Simulation summary

formula	space group	theory	result
Sc2RhPtGa4	Amm2	r2SCAN	states at Fermi level with spin-orbit coupling 0.50 per eV per atom
C6H8B2O4	P-1	r2SCAN+rVV10	energy of formation -0.74 eV/atom